First-principles data

Compound, Symmetry, Functional, Result
BiSc6O12, R-3, DFT (r2SCAN), plasma frequency 0.91 eV; rms Fermi velocity 1.00 ×10⁵ m/s; resistivity times mean free path 66.2 ×10⁻¹⁶ Ω m²; lowest plasma frequency 0.77 eV; highest plasma frequency 0.97 eV; resistivity times mean free path along best axis 58.2 ×10⁻¹⁶ Ω m²
SmTiGe, P4/nmm, DFT (r2SCAN), plasma frequency 2.64 eV; rms Fermi velocity 3.16 ×10⁵ m/s; resistivity times mean free path 24.7 ×10⁻¹⁶ Ω m²; lowest plasma frequency 1.42 eV; highest plasma frequency 3.07 eV; resistivity times mean free path along best axis 18.6 ×10⁻¹⁶ Ω m²
HfMo2Be9, R-3m, DFT (r2SCAN), plasma frequency 2.11 eV; rms Fermi velocity 4.52 ×10⁵ m/s; resistivity times mean free path 51.8 ×10⁻¹⁶ Ω m²; lowest plasma frequency 2.04 eV; highest plasma frequency 2.15 eV; resistivity times mean free path along best axis 48.8 ×10⁻¹⁶ Ω m²
SrPd4B, Pnma, DFT (r2SCAN), plasma frequency 3.26 eV; rms Fermi velocity 5.10 ×10⁵ m/s; resistivity times mean free path 24.6 ×10⁻¹⁶ Ω m²; lowest plasma frequency 2.45 eV; highest plasma frequency 4.15 eV; resistivity times mean free path along best axis 16.0 ×10⁻¹⁶ Ω m²
LaPdZn2Ga, Imm2, DFT (r2SCAN), plasma frequency 4.32 eV; rms Fermi velocity 5.07 ×10⁵ m/s; resistivity times mean free path 15.2 ×10⁻¹⁶ Ω m²; lowest plasma frequency 4.12 eV; highest plasma frequency 4.49 eV; resistivity times mean free path along best axis 13.5 ×10⁻¹⁶ Ω m²
Ti4TaC5, I4/m, DFT (r2SCAN), plasma frequency 4.86 eV; rms Fermi velocity 6.88 ×10⁵ m/s; resistivity times mean free path 14.5 ×10⁻¹⁶ Ω m²; lowest plasma frequency 4.85 eV; highest plasma frequency 4.87 eV; resistivity times mean free path along best axis 14.3 ×10⁻¹⁶ Ω m²
CaCuSn2, P21/m, DFT (r2SCAN), plasma frequency 4.86 eV; rms Fermi velocity 9.03 ×10⁵ m/s; resistivity times mean free path 19.5 ×10⁻¹⁶ Ω m²; lowest plasma frequency 2.49 eV; highest plasma frequency 5.74 eV; resistivity times mean free path along best axis 14.0 ×10⁻¹⁶ Ω m²
Ba2LaPd9, R-3m, DFT (r2SCAN), plasma frequency 2.24 eV; rms Fermi velocity 2.84 ×10⁵ m/s; resistivity times mean free path 32.6 ×10⁻¹⁶ Ω m²; lowest plasma frequency 1.59 eV; highest plasma frequency 2.50 eV; resistivity times mean free path along best axis 27.5 ×10⁻¹⁶ Ω m²
ThCr2Si2-type SmNi2As2, -, DFT (r2SCAN), plasma frequency 4.41 eV; rms Fermi velocity 5.95 ×10⁵ m/s; resistivity times mean free path 15.4 ×10⁻¹⁶ Ω m²; lowest plasma frequency 4.15 eV; highest plasma frequency 4.88 eV; resistivity times mean free path along best axis 12.5 ×10⁻¹⁶ Ω m²
LaPdCuAu, R3m, DFT (r2SCAN), plasma frequency 4.09 eV; rms Fermi velocity 6.23 ×10⁵ m/s; resistivity times mean free path 19.3 ×10⁻¹⁶ Ω m²; lowest plasma frequency 2.72 eV; highest plasma frequency 4.63 eV; resistivity times mean free path along best axis 15.6 ×10⁻¹⁶ Ω m²
Au2Al, Pnma, DFT (r2SCAN), plasma frequency 5.92 eV; rms Fermi velocity 10.6 ×10⁵ m/s; resistivity times mean free path 15.4 ×10⁻¹⁶ Ω m²; lowest plasma frequency 4.78 eV; highest plasma frequency 6.74 eV; resistivity times mean free path along best axis 12.2 ×10⁻¹⁶ Ω m²
Ti2CoNi, P4/mmm, DFT (r2SCAN), plasma frequency 4.23 eV; rms Fermi velocity 3.25 ×10⁵ m/s; resistivity times mean free path 9.48 ×10⁻¹⁶ Ω m²; lowest plasma frequency 2.45 eV; highest plasma frequency 4.89 eV; resistivity times mean free path along best axis 7.14 ×10⁻¹⁶ Ω m²
C8H4CuN4NiS4, P42/mmc, r2SCAN+rVV10, plasma frequency 0.35 eV; rms Fermi velocity 0.99 ×10⁵ m/s; resistivity times mean free path 430 ×10⁻¹⁶ Ω m²; lowest plasma frequency 0.32 eV; highest plasma frequency 0.42 eV; resistivity times mean free path along best axis 423 ×10⁻¹⁶ Ω m²
Co5Al3, Cmmm, DFT (r2SCAN), plasma frequency 4.67 eV; rms Fermi velocity 6.79 ×10⁵ m/s; resistivity times mean free path 16.1 ×10⁻¹⁶ Ω m²; lowest plasma frequency 4.34 eV; highest plasma frequency 4.97 eV; resistivity times mean free path along best axis 14.8 ×10⁻¹⁶ Ω m²
Sc3MgPd4, R-3m, DFT (r2SCAN), plasma frequency 5.63 eV; rms Fermi velocity 6.11 ×10⁵ m/s; resistivity times mean free path 9.90 ×10⁻¹⁶ Ω m²; lowest plasma frequency 5.62 eV; highest plasma frequency 5.65 eV; resistivity times mean free path along best axis 9.88 ×10⁻¹⁶ Ω m²
ScCrRh4Ga2, P4/mmm, DFT (r2SCAN), plasma frequency 1.54 eV; rms Fermi velocity 1.69 ×10⁵ m/s; resistivity times mean free path 41.1 ×10⁻¹⁶ Ω m²; lowest plasma frequency 1.44 eV; highest plasma frequency 1.58 eV; resistivity times mean free path along best axis 40.7 ×10⁻¹⁶ Ω m²
Ca2Zn2In3, Cmcm, DFT (r2SCAN), plasma frequency 3.77 eV; rms Fermi velocity 5.51 ×10⁵ m/s; resistivity times mean free path 20.9 ×10⁻¹⁶ Ω m²; lowest plasma frequency 2.78 eV; highest plasma frequency 4.65 eV; resistivity times mean free path along best axis 14.1 ×10⁻¹⁶ Ω m²
Ru2ZrAl, Fm-3m, DFT (r2SCAN), plasma frequency 4.78 eV; rms Fermi velocity 3.99 ×10⁵ m/s; resistivity times mean free path 9.21 ×10⁻¹⁶ Ω m²
Ca3RuGa3, C2/m, DFT (r2SCAN), plasma frequency 2.51 eV; rms Fermi velocity 3.21 ×10⁵ m/s; resistivity times mean free path 26.9 ×10⁻¹⁶ Ω m²; lowest plasma frequency 1.28 eV; highest plasma frequency 3.44 eV; resistivity times mean free path along best axis 14.9 ×10⁻¹⁶ Ω m²
Co4Al13, C2/m, DFT (r2SCAN), plasma frequency 3.24 eV; rms Fermi velocity 5.07 ×10⁵ m/s; resistivity times mean free path 25.3 ×10⁻¹⁶ Ω m²; lowest plasma frequency 2.81 eV; highest plasma frequency 3.71 eV; resistivity times mean free path along best axis 19.9 ×10⁻¹⁶ Ω m²
HfMnAs2, P-3m1, DFT (r2SCAN), plasma frequency 3.22 eV; rms Fermi velocity 5.28 ×10⁵ m/s; resistivity times mean free path 26.2 ×10⁻¹⁶ Ω m²; lowest plasma frequency 2.47 eV; highest plasma frequency 3.54 eV; resistivity times mean free path along best axis 22.5 ×10⁻¹⁶ Ω m²
Ca2Pt3InGa4, P-4m2, DFT (r2SCAN), plasma frequency 5.18 eV; rms Fermi velocity 6.78 ×10⁵ m/s; resistivity times mean free path 12.6 ×10⁻¹⁶ Ω m²; lowest plasma frequency 3.33 eV; highest plasma frequency 5.90 eV; resistivity times mean free path along best axis 9.78 ×10⁻¹⁶ Ω m²
Y2Ir3Al9, C2/c, DFT (r2SCAN), plasma frequency 3.37 eV; rms Fermi velocity 4.91 ×10⁵ m/s; resistivity times mean free path 22.6 ×10⁻¹⁶ Ω m²; lowest plasma frequency 2.26 eV; highest plasma frequency 3.91 eV; resistivity times mean free path along best axis 17.5 ×10⁻¹⁶ Ω m²
La3IrPt2Zn3, P-62m, DFT (r2SCAN), plasma frequency 3.34 eV; rms Fermi velocity 3.91 ×10⁵ m/s; resistivity times mean free path 18.6 ×10⁻¹⁶ Ω m²; lowest plasma frequency 3.01 eV; highest plasma frequency 3.92 eV; resistivity times mean free path along best axis 13.8 ×10⁻¹⁶ Ω m²